Within DFT-r2SCAN, tetragonal La2N2S2Zr (#139) is found to have a mean Bader effective charge QB of La of 1.94 e, a mean Bader effective charge QB of Zr of 2.30 e, a mean Bader effective charge QB of N of -1.77 e and a mean Bader effective charge QB of S of -1.32 e.

monoclinic Nd(NO3)(SO4)·3H2O (#11) was studied in r2SCAN+rVV10, where its formation energy equals -1.5 eV per atom.

Pd2MoO6 (P42/mnm) was studied in DFT-r2SCAN, where its K/μ equals 2.83, its longitudinal sound velocity equals 6.65 km/s, its shear-wave speed cs equals 3.26 km/s, its Debye-averaged speed of sound equals 3.66 km/s, its Debye temperature θD equals 488 K and its minimum lattice thermal conductivity equals 1.5 W m-1 K-1.

tetragonal Ti5Zn3 (#123) was studied in DFT-r2SCAN, where its plasma energy ħω_p equals 3.34 eV, its √⟨v_F²⟩ equals 3.01 ×10⁵ m/s, its ρλ equals 14.3 ×10⁻¹⁶ Ω m², its minimum plasma frequency equals 2.22 eV, its largest principal plasma frequency equals 3.77 eV and its ρλ along the most favorable axis equals 11.4 ×10⁻¹⁶ Ω m².

orthorhombic GaRh2Y6 (#71) was studied in DFT-r2SCAN, where its absorptive part of the interband relative permittivity at 0.5 eV equals 55, its absorptive part of the interband relative permittivity at 0.75 eV equals 42, its absorptive part of the interband relative permittivity at 1 eV equals 36, its absorptive part of the interband relative permittivity at 1.25 eV equals 30, its absorptive part of the interband relative permittivity at 1.5 eV equals 27 and its absorptive part of the interband relative permittivity at 2 eV equals 19.

orthorhombic CaNaO4Ta (#63) was studied in DFT-r2SCAN, where its formation energy equals -3.0 eV per atom.

Within DFT-r2SCAN, triclinic AgMg2O6W (#1) is found to have a number of 4d electrons per silver atom in filled states of 9.5, a barycentre of the filled part of the Ag 4d band referenced to the valence band edge Ev of -2.94 eV, a number of 5d electrons per tungsten atom in filled states of 3.0, a barycentre of the filled part of the W 5d band referenced to the valence band edge Ev of -5.14 eV, a number of 2p electrons per oxygen atom in filled states of 5.1 and a barycentre of the filled part of the O 2p band referenced to the valence band edge Ev of -3.18 eV.

Bi-2212 (Bi2212) (#139) was studied in r2SCAN+rVV10, where its formation energy equals -1.9 eV per atom.

Within DFT-r2SCAN, Li2TlAsS4 (I-42m) is found to have an electron mass m* in the basal (ab) plane of 1.0 m_e and an electron mass parallel to the c-axis of 1.1 m_e.

Within r2SCAN+rVV10, triclinic AsPS4 (#2) is found to have a valence-band separation Ev1 − Ev2 of 0.00 eV.

Within r2SCAN+U, triclinic Co4Na10O9 (#2) is found to have a conduction-band effective mass at 29° from [11−1] of 0.61 m_e, a conduction-band effective mass at 17° from [1−10] of 0.66 m_e and a conduction-band effective mass at 10° from [011] of 0.71 m_e.

Within r2SCAN+rVV10, RbTl2PuCl8 (P2/m) is found to have an unsigned on-site spin magnetic moment (Pu, w/ SOC) of 3.63 μ_B.

Within DFT-r2SCAN, orthorhombic BaO6SbSrY (#16) is found to have an EFG tensor eigenvalue Vzz for Y of -0.58 ×10²¹ V/m², an Y-site field-gradient asymmetry parameter of 0.93, an EFG tensor eigenvalue Vzz for Sb of 0.40 ×10²¹ V/m², a Sb-site field-gradient asymmetry parameter of 0.68, a magnitude of e²qQ/h at the Sb site of 5.20 MHz and a max. NQR freq. (Sb) of 1.45 MHz.

orthorhombic Ba2In3La (#65) was studied in DFT-r2SCAN, where its volume per atom equals 36 Å3/atom.

Within DFT-r2SCAN, MgMnB14 (Imma) is found to have a volume per atom of 8 Å3/atom.

Within DFT-r2SCAN, tetragonal Al3La2SiZn4 (#115) is found to have a number of 3p electrons per aluminum atom in filled states of 2.7, an aluminum 3p band centre (filled states only, Fermi level at zero) of -2.72 eV, a number of 3p electrons per silicon atom in filled states of 3.2 and a silicon 3p band centre (filled states only, Fermi level at zero) of -3.42 eV.